First-principles data

crystal; space group; theory; result
Cs2Rb4Au2O; I4/mmm; DFT (r2SCAN); "interband ε2 (0.5 eV) 10; interband ε2 (0.75 eV) 11; interband ε2 (1 eV) 4.4; interband ε2 (1.25 eV) 3.1; interband ε2 (1.5 eV) 1.7; interband ε2 (2 eV) 0.14"
Ge2SiAs3; C2/m; r2SCAN with spin–orbit coupling; "valence spin splitting 0.00 meV; valence spin splitting coefficient α 0.00 eV Å; conduction spin splitting 0.00 meV; conduction spin splitting coefficient α 0.00 eV Å"